Calculated properties

Li<sub>15</sub>Mg<sub>3</sub>N<sub>7</sub> in #156 | derived from HSE06, and from the study of doping limits (r2SCAN, against HSE06's band edges) | width of the Fermi-level window between the doping limits 0.21 eV
Al2Te3 in Cc | derived from HSE06, and from the study of doping limits (r2SCAN, against HSE06's band edges) | width of the Fermi-level window between the doping limits 1.82 eV
Ca2ScSbN4 in P2/c | derived from HSE06, and from the study of doping limits (r2SCAN+rVV10, against HSE06's band edges) | width of the Fermi-level window between the doping limits 0.45 eV
Li6Mg6In6Te17Se in P1 | derived from HSE06, and from the study of doping limits (r2SCAN, against HSE06's band edges) | width of the Fermi-level window between the doping limits 0.62 eV
Al<sub>5</sub>LiSb<sub>4</sub>Te<sub>2</sub> in #5 | derived from HSE06, and from the study of doping limits (r2SCAN+rVV10, against HSE06's band edges) | width of the Fermi-level window between the doping limits 0.45 eV
Ga<sub>3</sub>LiMgSe<sub>6</sub>SiTe<sub>2</sub> in #1 | derived from HSE06, and from the study of doping limits (r2SCAN+rVV10, against HSE06's band edges) | width of the Fermi-level window between the doping limits 0.43 eV
Al<sub>5</sub>LiMg<sub>2</sub>Te<sub>10</sub> in #82 | derived from HSE06, and from the study of doping limits (r2SCAN+rVV10, against HSE06's band edges) | width of the Fermi-level window between the doping limits 0.63 eV
CaGaN<sub>3</sub>Sn in #9 | derived from HSE06, and from the study of doping limits (r2SCAN, against HSE06's band edges) | width of the Fermi-level window between the doping limits 0.78 eV